We ran PBEsol at r2SCAN's lattice on the carbon-vacancy pair (C_N–V_B) in BN (boron nitride) [F-43m] (charge -1, nearly C3v symmetry) and found that its mean distance from C to 3 B neighbours (for the defect's C) is 1.554 Å.